r²SCAN with half a core hole gives an O atom (neighbours Ga at 1.89 Å (which has 4 O), Ga at 2.04 Å (5 O), Zn at 2.08 Å (4 O), Zn at 2.16 Å (4 O); 3.71 Å from the defect) at an O vacancy (charge +2; the missing O was bonded to 1 Ga and 2 Zn; nearest metals Zn at 2.3 Å, Zn at 3.0 Å, Ga at 3.4 Å, Zn at 3.5 Å and Ga at 3.6 Å) in am-InGaZnO4 (remark: such values missed their lab check; a learned potential made the glass; includes a lasting rearrangement of the glass) a shift of the onset of the O K-edge absorption (relative to the same atom without the defect) of -0.12 eV and a shift of the centroid of the O K-edge absorption (relative to the same atom without the defect) of -0.05 eV.